triclinic RuAgO4(010) (space group P-1, #2), 9.6 Å thin film | DFT (PBEsol) | near-Fermi-level density of states (DOS, window half-width ≈ 0.2 eV) 0.388 states/eV per atom
trigonal Hf2Ta2CN3 (space group P-3m1, #164) | r2SCAN+D3(BJ) | near-Fermi-level density of states (DOS, window half-width ≈ 0.2 eV) 0.300 states/eV per atom
PdNi, (11-20) slab, ≈8 Å thick, Pd → Ru substitution at the outermost Pd sites | HSE03 | near-Fermi-level density of states (DOS, window half-width ≈ 0.2 eV) 0.303 states/eV per atom | spin polarization ratio near the Fermi energy -30.22 % | largest local magnetic moment (spin contribution) 2.225 Bohr magnetons
Ca2LaCu4Ga2 (space group C2/m), (110) surface, 7.8 Å film | r2SCAN meta-GGA | near-Fermi-level density of states (DOS, window half-width ≈ 0.2 eV) 0.622 states/eV per atom
monoclinic Al2Cu(010) (space group P2_1/m, #11), 9.7 Å thin film | r2SCAN meta-GGA (remark: doubtful) | near-Fermi-level density of states (DOS, window half-width ≈ 0.2 eV) 0.278 states/eV per atom
tetragonal SrCo2Ga2(100) (space group I4/mmm, #139), 6.2 Å thin film | HSE06 hybrid DFT | near-Fermi-level density of states (DOS, window half-width ≈ 0.2 eV) 0.287 states/eV per atom | largest local magnetic moment (spin contribution) 1.960 Bohr magnetons
Ag5Al2 (space group R-3m) | vdW-DF3-opt1 | near-Fermi-level density of states (DOS, window half-width ≈ 0.2 eV) 0.284 states/eV per atom
orthorhombic Y2CuTe(110) (space group Cmcm, #63), 7.9 Å thin film | TASK | near-Fermi-level density of states (DOS, window half-width ≈ 0.2 eV) 0.770 states/eV per atom
rhombohedral IrPd3As8(0001) (space group R-3, #148), 10.4 Å thin film | HISS | near-Fermi-level density of states (DOS, window half-width ≈ 0.2 eV) 0.367 states/eV per atom
hexagonal YZr3(10-10) (space group P6_3/mmc, #194), 11.4 Å thin film | DFT (PBEsol) | near-Fermi-level density of states (DOS, window half-width ≈ 0.2 eV) 1.189 states/eV per atom
monoclinic Cu4ZnAl (space group C2/m, #12) | HSE06 hybrid DFT | near-Fermi-level density of states (DOS, window half-width ≈ 0.2 eV) 0.215 states/eV per atom
rhombohedral SrMg2Zn2In2(11-20) (space group R-3m, #166), 4.6 Å thin film | DFT (PBEsol) (remark: doubtful) | near-Fermi-level density of states (DOS, window half-width ≈ 0.2 eV) 0.646 states/eV per atom